First-principles data

| Formula | Case | Functional | Remark | Result |
|---|---|---|---|---|
| Zr/ZrSi2(021) adatom layer (Si-terminated substrate, axes c < a < b) | cell cross-section 0.92 nm^2 | rev-vdW-DF2 | the surface itself rearranges; at best metastable in rev-vdW-DF2; may be far too high, as forms that rebuild the surface were set aside | φ (coverage 13.1 nm⁻²) 3.67 eV; mean net charge per adsorbate from Bader analysis, coverage 13.1 per nm² 0.41 e |
| a-InGaO (In:Ga = 2:1) | O atom (bonded to 3 In and 1 Ga at 2.00 to 2.27 Å), undefected host, quenched structure no. 2 | r²SCAN with semicore states | such values missed their lab check; a learned potential made the glass | ¹⁷O quadrupolar coupling constant C_Q -1.90 MHz |
| O interstitial in amorphous InGaZnO4 | at a site where it rests at charge 0 as a peroxide ion, with O bonded to Ga at 1.86 Å, Ga at 2.25 Å, and O bonded to Zn at 1.92 Å | HSE06 | a learned potential made the glass; not checked against measurements, and a related check on crystals missed; one site in one model; includes a lasting rearrangement of the glass | (0/-2) level relative to the valence band maximum 1.21 eV |
| the reaction CH3NH2* → CH2NH2* + H* on Al/Ir-terminated IrAl(110) | - | RPBE//rev-vdW-DF2 | not checked against measurements | reaction energy with each species adsorbed separately -0.01 eV |